First-principles data

We ran PBEsol on r²SCAN+rVV10 geometries on ferroelectric orthorhombic (Pca2_1) Hf₀.₅Zr₀.₅O₂(111) sandwiched between short-circuited Ni(111) electrodes (6 cation planes thick, ordered alloy, fcc Ni strained to fit the film, abrupt single-domain model, polarization counted from cubic fluorite) (remark: the same calculation in HSE06 missed its lab check) and found that its electron barrier (interface that the polarization points away from) is 1.46 eV, its electron barrier (interface that the polarization points toward) is 1.50 eV, its hole barrier (interface that the polarization points away from) is 2.56 eV and its hole barrier (interface that the polarization points toward) is 2.52 eV.
When InGaZnO₄ (R3m) doped with niobium to 7.7×10²⁰ atoms/cm³ (6.25% of the gallium sites) (crystal with Ga and Zn in separate layers, periodic array of neutral dopants, at the undoped r2SCAN lattice, site symmetry m, no spin-orbit coupling) is calculated with LAK on r²SCAN geometries (remark: not checked against measurements; another form is close in energy, and other methods may prefer it), the magnetic moment per dopant is 0.98 μB, the magnetic moment on Nb is 0.75 μB and the magnetic moment on Nb's neighbors is 0.05 μB.
When an ordered monolayer of the thiol C4H10S (R-SH → RS* + ½ H2, R = butyl) on clean platinum (111) surface (5 molecules per nm², 1 per cell) is calculated with r²SCAN+rVV10 on rev-vdW-DF2 geometries (remark: this kind of calculation missed its lab check; such changes were mostly too negative), the change in work function on coating is -2.32 eV.
We ran LC-ωPBE-D3(BJ)/SMD//B3LYP-D4 on the breaking of the Ge-O bond in a cluster model of GeO₂, GeCl₂(OH)-OGeH₃, on reaction with OH⁻ in the aqueous phase (3 further explicit waters, etchant at 1 mol/L, associative path) (remark: this method missed its lab check) and found that its Gibbs energy of the third intermediate relative to the separated reactants (adduct, 25 °C) is -18.1 kJ/mol, its Gibbs energy of the fourth transition state relative to the separated reactants (Ge-O breaks, 25 °C) is -12.1 kJ/mol and its Gibbs energy of the product complex relative to the separated reactants (25 °C) is -53.9 kJ/mol.